CoCuGaSc (#216), with the lattice vectors of ScIrCoGa by LAK -> total magnetic moment per atom 0.4 μ_B/atom
Co₂GeZn₂ (#164) by HSE06 hybrid DFT (remark: without LO-TO splitting) -> highest-frequency Γ mode without LO–TO splitting 289 cm-1
BaSe (#194) by evGW0@PBEsol -> calculated electronic band gap 2.9 eV [measured: BaSe (NaCl type, Fm-3m): band gap = 3.42 eV (single crystal, 2 K, indirect, X conduction band to Gamma valence band)]
CdO₆Pt₃ (#65) by DFT (PBEsol) -> atomic volume 12 A^3/atom
Au₂InY₃ (#123), biaxial ε∥ = +1%, (100) plane by WC -> atomic volume 23 A^3/atom
LuAu2AgGa2 (P-3m1) by DFT (PBEsol) -> atomic volume 18 A^3/atom
Nb (#70) by WC -> DOS within ~0.2 eV of EF 1.105 states/eV per atom, average vF 5.645 10⁵ m/s
CdAs2 (I4122), -0.75% uniaxial strain along [110] by HSE06 hybrid DFT -> atomic volume 25 A^3/atom
CaScPt2 (Amm2) by HSE06 hybrid DFT -> calculated electronic band gap 0.0 eV
BaGaZn (#194) by HSEsol -> DOS within ~0.2 eV of EF 0.763 states/eV per atom
Au₂HfRh (#123) by r2SCAN meta-GGA -> atomic volume 17 A^3/atom
Nb₆Se₄TaV (#107) by SCAN+rVV10 -> formation enthalpy -0.6 eV per atom